According to LAK on r²SCAN geometries, an O atom (bonded to 2 In and 1 Ga at 1.85 to 2.14 Å) in amorphous In-Ga oxide (In:Ga = 1:1) (defect-free, quenched sample 3) (remark: such values missed their lab check; a learned potential made the glass) has a C_Q (e²qQ/h) of ¹⁷O of 3.60 MHz.